Computed values

Pd3Zn (No. 166) by r2SCAN meta-GGA → electronic density of states near the Fermi level (within about 0.4 eV) 0.828 states/eV per atom
cubic perovskite BaMoO3 (No. 221) by r2SCAN+rVV10 → electronic density of states near the Fermi level (within about 0.4 eV) 0.394 states/eV per atom
K2SrCdNiS4 (Cm) by DFT (PBEsol) → electronic density of states near the Fermi level (within about 0.4 eV) 0.398 states/eV per atom, spin polarization near EF -55.12 %, max. atomic spin moment ms 1.165 μ_B, mixing energy relative to K2SrCd2S4 and K2SrNi2S4 in the C2/m structure 58.96 meV atom⁻¹
Ta2NbSi3C6 (P3m1) by DFT (PBEsol) → electronic density of states near the Fermi level (within about 0.4 eV) 0.364 states/eV per atom, modulus of rigidity (Hill average) 65.57 GPa, Hill-averaged Young's modulus 178.2 GPa, C11 381.7 GPa, C12 114.6 GPa, C13 129.2 GPa
Zn3Y2Mn (P4/mmm) by DFT (PBEsol) → electronic density of states near the Fermi level (within about 0.4 eV) 0.818 states/eV per atom, spin polarization near EF -18.29 %, max. Γ phonon freq. (computed cell) 196.4 1/cm, max. atomic spin moment ms 3.510 μ_B
In4LuS8Sc (No. 12) by r2SCAN meta-GGA → electronic density of states near the Fermi level (within about 0.4 eV) 0.380 states/eV per atom
W3Te4 (P63/m), +3% uniaxial strain along [1-100], other dimensions held by DFT (PBEsol) → electronic density of states near the Fermi level (within about 0.4 eV) 0.606 states/eV per atom, strain energy Es 6.632 meV atom⁻¹, stress along the uniaxial loading direction (positive for tension) 2.833 GPa
Nb4Rh4Sn3Sb (P-43m) by optB88-vdW → electronic density of states near the Fermi level (within about 0.4 eV) 0.937 states/eV per atom
GaNbNi2 (No. 71) by BEEF-vdW → electronic density of states near the Fermi level (within about 0.4 eV) 0.695 states/eV per atom
Al5Bi3InP3 (No. 156), keeping the InAl5P3Sb3 lattice by DFT (PBEsol) → electronic density of states near the Fermi level (within about 0.4 eV) 0.170 states/eV per atom
AgCsF5K (No. 47) by r2SCAN+D3(BJ) → electronic density of states near the Fermi level (within about 0.4 eV) 0.428 states/eV per atom
TaAu4 (C2/m), on the lattice of VAu4 by WC → electronic density of states near the Fermi level (within about 0.4 eV) 0.692 states/eV per atom
YSc2InP (P4/mmm) by DFT-LDA → electronic density of states near the Fermi level (within about 0.4 eV) 0.472 states/eV per atom
BaSr5Mg2Ag4 (I4/mmm) by HSE06 hybrid DFT → electronic density of states near the Fermi level (within about 0.4 eV) 0.720 states/eV per atom
Se8Te3W (No. 166), at a pressure of 4 GPa by r2SCAN+rVV10 → electronic density of states near the Fermi level (within about 0.4 eV) 0.365 states/eV per atom
B2 RuV by HSE06 hybrid DFT → electronic density of states near the Fermi level (within about 0.4 eV) 1.175 states/eV per atom
Ni3PtSi8 (No. 221) by r2SCAN meta-GGA → electronic density of states near the Fermi level (within about 0.4 eV) 0.242 states/eV per atom, modulus of rigidity (Hill average) 47.23 GPa, Hill-averaged Young's modulus 129.1 GPa, max. Γ phonon freq. (computed cell) 444.0 1/cm, mixing energy relative to NiSi2 and PtSi2 in the Fm-3m structure 20.89 meV atom⁻¹, Poisson's ratio (Hill) 0.367
B4ScTi (No. 191), m/n superlattice, m = 1, n = 1 by sX-LDA → electronic density of states near the Fermi level (within about 0.4 eV) 0.211 states/eV per atom
Au (Fm-3m) by MS2 → electronic density of states near the Fermi level (within about 0.4 eV) 0.318 states/eV per atom
Fe3RuSi4 (No. 229) by DFT (PBEsol) (remark: doubtful: the average over energy may be far from the value at the Fermi level itself, and can even change the other way) → electronic density of states near the Fermi level (within about 0.4 eV) 0.379 states/eV per atom
ScNi4Al (Cmmm) by HSE06 hybrid DFT → electronic density of states near the Fermi level (within about 0.4 eV) 0.391 states/eV per atom
CaMgRh2C2 (Fmmm) by MS-PBEl → electronic density of states near the Fermi level (within about 0.4 eV) 0.345 states/eV per atom
La3PS2 (No. 12) by r2SCAN meta-GGA → electronic density of states near the Fermi level (within about 0.4 eV) 0.449 states/eV per atom, max. Γ phonon freq. (computed cell) 274.1 1/cm
LuSc4 (No. 139) by HSE06 hybrid DFT → electronic density of states near the Fermi level (within about 0.4 eV) 1.431 states/eV per atom, max. Γ phonon freq. (computed cell) 206.9 1/cm